{"formula": "ZrAgIn", "sg": "F-43m, No. 216", "xc": "r2SCAN meta-GGA", "relative total energy ΔE of the ZrBeSi-type polymorph [meV atom⁻¹]": -85}
{"formula": "half-Heusler TiRhSb", "sg": "F-43m", "xc": "r2SCAN meta-GGA", "relative total energy ΔE of the ZrBeSi-type polymorph [meV atom⁻¹]": 319}
{"formula": "YPtSb", "sg": "F-43m", "xc": "r2SCAN meta-GGA", "relative total energy ΔE of the ZrBeSi-type polymorph [meV atom⁻¹]": 166}
{"formula": "half-Heusler ScRhTe", "xc": "r2SCAN meta-GGA", "relative total energy ΔE of the ZrBeSi-type polymorph [meV atom⁻¹]": 343}